When the (20-1) surface of double perovskite NiSr2TeO6 (space group C2/m) (terminated by a half-occupied layer of Ni, with SrO2 beneath) is calculated with r²SCAN+U, the theoretical gap at face is 2.76 eV.
When the (011) surface of Fe3Ba4Se10 (space group P21/c) (Se-terminated, with Ba and Se beneath) is calculated with r²SCAN+rVV10, the theoretical gap at face is 0.18 eV.
We ran DFT (r2SCAN) on the (10-10) surface of Zn2SrN2 (space group P-3m1) (terminated by a half-occupied layer of Sr, with ZnN beneath) (remark: The ionisation energy lies outside the usual range, so it may be wrong) and found that its theoretical gap at face is 0.45 eV.
We ran DFT (r2SCAN) on the (100) surface of Er2SrS4 (space group Pnma) (Sr-terminated, with S beneath) (remark: 4f levels left out) and found that its theoretical gap at face is 2.20 eV.
We ran r²SCAN+rVV10 on the (210) surface of BiF5 (space group I4/m) (terminated by 2 F (out of BiF5), with BiF3 (out of BiF5) and BiF5 beneath) and found that its theoretical gap at face is 2.74 eV.
When the (10-10) surface of VAlLa3S7 (space group P63) (S-terminated, with S and La beneath) is calculated with DFT (r2SCAN), the theoretical gap at face is 1.36 eV.
When the (100) surface of Cs3PuO4(OH)2·3H2O (space group C2/c) (terminated by a half-occupied layer of CsO, with H beneath) is calculated with DFT (r2SCAN), the theoretical gap at face is 2.26 eV.
We ran DFT (r2SCAN) on the (101) surface of VBaO3Cl (space group Pnma) (Cl-terminated, with Ba beneath) and found that its theoretical gap at face is 1.85 eV.